{"compound": "Hf1 Mn1 O12 Ti4", "space_group": "Cmmm", "method": "r2SCAN+U", "D_calc [g/cm3]": 5.36, "E_compound − E_competing phases [meV/atom]": 38}
{"compound": "Cd1 In2 S6 Zr1", "space_group": "I41md", "method": "r2SCAN+rVV10", "D_calc [g/cm3]": 4.42, "cohesion energy [eV atom⁻¹]": 4.17}
{"compound": "Mo6Ni16As7", "space_group": "Fm-3m", "method": "DFT (r2SCAN)", "D_calc [g/cm3]": 9.45, "E_compound − E_competing phases [meV/atom]": 15, "cohesion energy [eV atom⁻¹]": 4.61, "density of states at the Fermi level [per eV per atom]": 0.65}
{"compound": "AlSiCN", "space_group": "P3m1", "method": "DFT (r2SCAN)", "D_calc [g/cm3]": 3.24, "E_compound − E_competing phases [meV/atom]": 31, "cohesion energy [eV atom⁻¹]": 6.10}
{"compound": "Al2 C3 Y2", "space_group": "C2/m", "method": "DFT (r2SCAN)", "D_calc [g/cm3]": 4.35, "E_compound − E_competing phases [meV/atom]": 72, "cohesion energy [eV atom⁻¹]": 5.88}
{"compound": "Cl1 F2 Pr1", "space_group": "P-3m1", "method": "r2SCAN+rVV10", "D_calc [g/cm3]": 4.92, "E_compound − E_competing phases [meV/atom]": 8}
{"compound": "iron diboride", "space_group": "P213", "method": "DFT (r2SCAN)", "D_calc [g/cm3]": 5.42, "E_compound − E_competing phases [meV/atom]": 362, "cohesion energy [eV atom⁻¹]": 5.50, "density of states at the Fermi level [per eV per atom]": 0.23}
{"compound": "O6 P2 Ru1", "space_group": "C2/c", "method": "DFT (r2SCAN)", "D_calc [g/cm3]": 3.97, "E_compound − E_competing phases [meV/atom]": 103, "cohesion energy [eV atom⁻¹]": 5.18}
{"compound": "Ba2U2O7", "space_group": "Fd-3m", "method": "DFT (r2SCAN)", "D_calc [g/cm3]": 7.54, "E_compound − E_competing phases [meV/atom]": 63, "cohesion energy [eV atom⁻¹]": 6.65}
{"compound": "B6 Ga5 O18 Sc1", "space_group": "P-3", "method": "DFT (r2SCAN)", "D_calc [g/cm3]": 4.69, "E_compound − E_competing phases [meV/atom]": 2, "cohesion energy [eV atom⁻¹]": 6.05}
{"compound": "K2Os2O9", "space_group": "C2/c", "method": "DFT (r2SCAN)", "D_calc [g/cm3]": 4.35, "E_compound − E_competing phases [meV/atom]": 20, "cohesion energy [eV atom⁻¹]": 4.62}
{"compound": "SrAgSF", "space_group": "P4/nmm", "method": "r2SCAN+rVV10", "D_calc [g/cm3]": 5.53, "E_compound − E_competing phases [meV/atom]": -27, "cohesion energy [eV atom⁻¹]": 4.55}
{"compound": "CsYbGaSe3", "space_group": "Cmcm", "method": "DFT (r2SCAN)", "D_calc [g/cm3]": 5.35, "E_compound − E_competing phases [meV/atom]": 37, "cohesion energy [eV atom⁻¹]": 3.69, "density of states at the Fermi level [per eV per atom]": 0.68}
{"compound": "Ba4 F4 Li1 Na3 Te4", "space_group": "P-42m", "method": "r2SCAN+rVV10", "D_calc [g/cm3]": 4.75, "E_compound − E_competing phases [meV/atom]": 37, "cohesion energy [eV atom⁻¹]": 4.26}
{"compound": "As4 Ba1 Sc8 Se6", "space_group": "P2/m", "method": "DFT (PBEsol)", "D_calc [g/cm3]": 4.89, "E_compound − E_competing phases [meV/atom]": 30, "density of states at the Fermi level [per eV per atom]": 0.26}
{"compound": "ThOs2P2", "space_group": "C2/c", "method": "DFT (r2SCAN)", "D_calc [g/cm3]": 12.04, "E_compound − E_competing phases [meV/atom]": 181, "cohesion energy [eV atom⁻¹]": 6.53, "density of states at the Fermi level [per eV per atom]": 0.36}